formula; space group; case; functional; remark; Eb(solute–vacancy), with Eb > 0 for attraction [eV]
rhodium silicide (RhSi); No. 62; Hf diffusion by exchange with a vacancy, replacing rhodium, paired with a rhodium vacancy, b the shortest and c the longest axis; optB86b-vdW on r²SCAN geometries; "not checked against measurements; may not be converged with the cell's size"; 0.37
tantalum mononitride (TaN); No. 189; Ga diffusion by exchange with a vacancy, on the Ta sublattice, in a pair with one Ta vacancy; optB86b-vdW on r²SCAN geometries; "not checked against measurements; may not be converged with the cell's size"; -0.17
tantalum hemicarbide (Ta2C); No. 164; Ca diffusion by exchange with a vacancy, on the Ta sublattice, in a pair with one Ta vacancy; PBEsol on r²SCAN geometries; not checked against measurements; 1.52
nickel monoaluminide (NiAl); No. 221; Cd diffusion by exchange with a vacancy, on the Al sublattice, in a pair with one Al vacancy; DFT-r2SCAN; "not checked against measurements; in the lowest pair an atom of Ni has filled the Al vacancy and left its own site empty"; 0.30
divanadium nitride (V2N); No. 162; Re diffusion by exchange with a vacancy, substituting for V, as a complex with a vacant V site; DFT-r2SCAN; not checked against measurements; 0.45
Ta2AlC; P63/mmc; K migration by the vacancy mechanism, on Al's site, paired with a vacancy of Al; DFT-r2SCAN; not checked against measurements; 0.67
hafnium monocarbide (HfC); No. 225; Ru diffusion by exchange with a vacancy, on the C sublattice, in a pair with one C vacancy; DFT-r2SCAN; not checked against measurements; 0.55
Nb4N3; I4/mmm; Ca migration by the vacancy mechanism, on Nb's site, paired with a vacancy of Nb; PBEsol on r²SCAN geometries; not checked against measurements; 0.03
zirconium disilicide (ZrSi2); No. 63; Fe diffusion by exchange with a vacancy, replacing Zr, paired with a vacancy on the Zr sublattice, axis lengths c < a < b; PBEsol on r²SCAN geometries; "not checked against measurements; may not be converged with the cell's size"; 0.72
rhenium (Re); No. 194; Y diffusion by exchange with a vacancy, on the Re sublattice, in a pair with one Re vacancy; DFT-r2SCAN; "not checked against measurements; may not be converged with the cell's size"; 1.31
dititanium nitride (Ti2N); No. 136; Y diffusion by exchange with a vacancy, on the Ti sublattice, in a pair with one Ti vacancy; DFT-r2SCAN; not checked against measurements; 0.37
RuTi; Pm-3m; Mg migration by the vacancy mechanism, on Ru's site, paired with a vacancy of Ru; DFT-r2SCAN; not checked against measurements; 0.08
niobium trialuminide (NbAl3); No. 139; Ga diffusion by exchange with a vacancy, on the Al sublattice, in a pair with one Al vacancy; RPBE on r²SCAN geometries; not checked against measurements; -0.01
molybdenum monocarbide (MoC); No. 187; La diffusion by exchange with a vacancy, on the Mo sublattice, in a pair with one Mo vacancy; optB86b-vdW on r²SCAN geometries; "not checked against measurements; the host rearranges differently round the pair and the lone vacancy"; 2.80
RhAl; Pm-3m; Sb migration by the vacancy mechanism, starting from Sb on Rh's site and a vacancy of Rh, whose lowest pair has Sb moved to Al's site; DFT-r2SCAN; "not checked against measurements; may not be converged with the cell's size; the host rearranges differently round the pair and the lone vacancy"; 0.43
nickel disilicide (NiSi2); No. 225; Ir diffusion by exchange with a vacancy, on the Ni sublattice, in a pair with one Ni vacancy; DFT-r2SCAN; not checked against measurements; 0.00
RuSi; Pm-3m; Ta migration by the vacancy mechanism, on Ru's site, paired with a vacancy of Ru; RPBE on r²SCAN geometries; not checked against measurements; -0.03
Ni2Al3; P-3m1; Co migration by the vacancy mechanism, on Al's site, paired with a vacancy of Al; PBEsol on r²SCAN geometries; "not checked against measurements; the host rearranges differently round the pair and the lone vacancy; in the lowest pair an atom of Ni has filled the Al vacancy and left its own site empty"; 0.54
Ru2Al3; No. 139; Ta diffusion by exchange with a vacancy, on the Al sublattice, in a pair with one Al vacancy; DFT-r2SCAN; "not checked against measurements; a lower, disordered structure isn't counted"; 0.07
titanium disilicide (TiSi2); No. 70; Y diffusion by exchange with a vacancy, on the Ti sublattice, in a pair with one Ti vacancy, cell setting with a < b < c; PBEsol on r²SCAN geometries; not checked against measurements; 0.19
niobium(IV) carbide (NbC); No. 225; Zn diffusion by exchange with a vacancy, on the C sublattice, in a pair with one C vacancy; optB86b-vdW on r²SCAN geometries; not checked against measurements; -0.07
tungsten disilicide (WSi2); No. 139; Ir diffusion by exchange with a vacancy, on the W sublattice, in a pair with one W vacancy; RPBE on r²SCAN geometries; "not checked against measurements; may not be converged with the cell's size"; 0.29
Ti2AlN; No. 194; Re diffusion by exchange with a vacancy, on the Al sublattice, in a pair with one Al vacancy; optB86b-vdW on r²SCAN geometries; not checked against measurements; 0.02
TiTaN2; No. 141; Mn diffusion by exchange with a vacancy, atomically ordered alloy, impurity substituting for nitrogen and paired with a vacant nitrogen site; DFT-r2SCAN; not checked against measurements; 0.05